Calculated properties

magnesium-doped HfO2, antipolar orthorhombic phase (Pbca), 3.12% of cation sites doped, 1.56% of oxygen sites vacant as compensation (epitaxially strained to the (111) plane of the polar phase at +1% biaxial strain, in its own lowest-energy orientation, single Hf31MgO63 SQS) was studied in r²SCAN+rVV10, where its cell volume normalised by the number of cation sites equals 33.42 Å³ and its mean biaxial stress (tension positive) equals 5.3 GPa. Within r²SCAN+rVV10, Y-substituted polar orthorhombic Hf0.5Zr0.5O2 with Y on 6.25% of cation sites and 1.56% of the O sites vacant to compensate it ((001) film, 0% biaxial strain, Hf15Zr15Y2O63 SQS cell, homogeneous polarization switching with polar and spacer layers interchanged) is found to have a V_TS per cation of 33.89 Å³ and a calculated energy gap (at the transition state) of 4.13 eV. Within r²SCAN+rVV10, P42/nmc-phase Hf0.5Zr0.5O2 with 6.25% Al cation substitution, charge-compensated by vacancies on 1.56% of O sites, plus uncompensated vacancies on another 1.56% of O sites (fully relaxed Hf15Zr15Al2O62 supercell, one special quasi-random structure) is found to have a cell volume normalised by the number of cation sites of 32.90 Å³. 25% Zr-substituted polar orthorhombic HfO2 (Pca21) with layer-by-layer dopant filling of adjacent cation planes normal to b (σ = 0, Hf24Zr8O64 supercell) was studied in r²SCAN+rVV10, where its cell volume normalised by the number of cation sites equals 33.29 Å³ and its average polar distortion amplitude per anion, measured from the fluorite positions equals 0.288 angstrom. Within r²SCAN+rVV10, antipolar orthorhombic (Pbca) HfO2 doped with 6.25 cat.% Si (epitaxially strained to the (111) plane of the polar phase at +2% biaxial strain, in its own lowest-energy orientation, single Hf30Si2O64 SQS) is found to have a cell volume normalised by the number of cation sites of 33.42 Å³ and a mean biaxial stress (tension positive) of 8.2 GPa. Within r²SCAN+rVV10, HfO2:(Ca,Nb) in the polar Pca2₁ phase, on 3.12% and 6.25% of cation sites respectively (fully relaxed Hf29Nb2CaO64 supercell, one special quasi-random structure) is found to have a cell volume normalised by the number of cation sites of 33.12 Å³ and an average polar distortion amplitude per anion, measured from the fluorite positions of 0.288 angstrom. Within r²SCAN+rVV10, Pca2_1 Hf0.5Zr0.5O2:(Al,Y) with 3.12% Al and 3.12% Y on the cation sublattice and 1.56% charge-compensating V_O on the O sublattice (zero external stress, single Hf15Zr15AlYO63 SQS cell, lowest-lying free (unconstrained) switching path found, 32-f.u. cell) is found to have a V_TS per cation of 33.41 Å³ and a calculated energy gap (at the transition state) of 4.60 eV. Within r²SCAN+rVV10, wurtzite AlN doped with 33.3% Lu on the cation sites ((0001)-oriented film at -1% biaxial strain, single Al32Lu16N48 special quasirandom structure) is found to have a cell volume normalised by the number of cation sites of 24.04 Å³, a ratio of lattice constants c/a of 1.576, a mean u parameter of 0.3874 and a mean biaxial stress (tension positive) of -2.8 GPa.